Computed values

compound & functional & wetting angle θ [°] \\
\hline
zinc (0001) coating on yttrium hexaboride (111) & r²SCAN+rVV10 & 5 \\
osmium (0001) coating on V-terminated vanadium diboride (0001) & r²SCAN+rVV10 & 36 \\